Simulation summary

## Cl2 adsorption on NH2- and H-covered Si(100)-2×1, one NH2 and one H per dimer, all NH2 on the same side of the row, molecularly adsorbed at 0.85 per nm²
r2SCAN+rVV10 results
remark: at best metastable, as a reacted form is lower in r2SCAN+rVV10
shortest bond from adsorbate Cl to surface N: 2.25 Å
shortest hydrogen bond (N-H···Cl, from the surface's H to the acceptor): 2.58 Å
largest change in Cl-Cl bond length on adsorption: 0.173 Å

## ClF3 on the bare AlN(10-10) surface, coverage 1.08 per nm², reacted: split into Cl (on N) and 3 × F (on Al), 3 Cl-F bonds opened
r2SCAN+rVV10 results
shortest bond from adsorbate Cl to surface N: 1.78 Å
shortest bond from adsorbate F to surface Al: 1.65 Å